{"compound": "cubic RuIr3Rh4Mn4Si4", "space_group": "P-43m", "method": "MACE-MPA-0 (machine-learned potential)", "formation energy [eV/atom]": -0.52}
{"compound": "Li3CrO8", "space_group": "I-42m", "method": "vdW-DF2", "formation energy [eV/atom]": -1.42}
{"compound": "SnPt2SSe5", "space_group": "P3m1", "method": "r2SCAN+D3(BJ)", "formation energy [eV/atom]": -0.44}
{"compound": "monoclinic Al2AgCuS2Te2", "space_group": "C2", "system": "ordering with P1 symmetry, 50% of pairs unlike", "method": "HSE06", "formation energy [eV/atom]": -0.65}
{"compound": "tetragonal WZr2C2", "space_group": "P4/mbm", "method": "HSE06", "formation energy [eV/atom]": -0.34}
{"compound": "triclinic CdAg2Br2I2", "space_group": "P1", "method": "r2SCAN-L", "formation energy [eV/atom]": -0.67}
{"compound": "trigonal SbSeBr", "space_group": "P3m1", "system": "ordering with P3m1 symmetry, 12% of pairs unlike", "method": "HSE06+D3(BJ)", "remark": "doubtful: it includes the strain energy of another functional's geometry", "formation energy [eV/atom]": -0.32}
{"compound": "rhombohedral GeC", "space_group": "R3m", "method": "r2SCAN", "formation energy [eV/atom]": 0.31}
{"compound": "orthorhombic Ga4GeSb2Te", "space_group": "Fmm2", "system": "ordered Fmm2 structure", "method": "r2SCAN", "formation energy [eV/atom]": -0.22}
{"compound": "triclinic AuCu2Ba4", "space_group": "P-1", "system": "ordered P-1 structure", "method": "r2SCAN+D4", "remark": "doubtful: it includes the strain energy of another functional's geometry", "formation energy [eV/atom]": -0.14}
{"compound": "cubic InSn3N", "space_group": "Pm-3m", "method": "PET-OMAD-S (machine-learned potential)", "formation energy [eV/atom]": 0.33}
{"compound": "orthorhombic SnIr3Y3", "space_group": "Cmcm", "method": "HSE06", "remark": "doubtful: it includes the strain energy of another functional's geometry", "formation energy [eV/atom]": -0.90}